DFT results

[r²SCAN] indium arsenide (F-43m), (111)[11-2] shear at a constant hydrostatic pressure of 8 GPa, other stress components relaxed, stress and strain relative to the hydrostatic state: distance between the In-As neighbours that the load stretches most (at 0% shear strain) = 2.552 Å, distance between the In-As neighbours that the load stretches most (at 1.4% shear strain) = 2.553 Å, distance between the In-As neighbours that the load stretches most (at 3.5% shear strain) = 2.554 Å, distance between the In-As neighbours that the load stretches most (at 7% shear strain) = 2.557 Å, distance between the In-As neighbours that the load stretches most (at 10.5% shear strain) = 2.560 Å, distance between the In-As neighbours that the load stretches most (at 14% shear strain) = 2.564 Å